Simulation summary

compound; symmetry; method; elastic constant (C11) [GPa]; elastic constant (C12) [GPa]; elastic constant (C13) [GPa]; elastic constant (C33) [GPa]; elastic constant (C44) [GPa]; elastic constant (C14) [GPa]
Cr2C3N6; R-3c; DFT (r2SCAN); 133; 49.1; 75.0; 455; 30.5; 0.1